Calculated properties

We ran r²SCAN+rVV10 on Se substituting for O (SeO) (4-fold site) in La2MoO6 (space group I4_1/acd) (1 out of 24) and found that its substitution energy is 5.2 eV. We ran HSE06 hybrid DFT on In substituting for Pd (next to 4 Ag and 8 Pd) in Pd4Ag (space group C2/m) (1 in 28) (remark: doubtful: it includes the strain energy of another functional's geometry) and found that its substitution energy is -2.4 eV. When Si substituting for Ga (SiGa) (site 3 of 3) in Cu4Ga3O8Sc (space group P2/m) (1 out of 6) is calculated with r²SCAN+D3(BJ)-ATM, the substitution energy is 0.4 eV. We ran r2SCAN meta-GGA on Mn substituting for Fe in FeAsO4 (space group C2) (1 in 4) and found that its substitution energy is -0.6 eV.